The band of the umbrella of CH3 bonded to Si (one mode per cell) at the reacting site after the step SiH3CH3(g) → SiH2CH3* + H* (at two bonded surface atoms (bare Si and bare Si)) on Si(110) covered with hydrogen except at the reacting site (in-plane cell area of 1.3 nm²) was studied in r2SCAN+rVV10 (remark: not checked against measurements; this method's intensities are noisy on Si and Ge, and weak ones by twofold or more; the product may have lower forms), where its infrared intensity (per cell, field normal to the surface) equals 3.6 km/mol.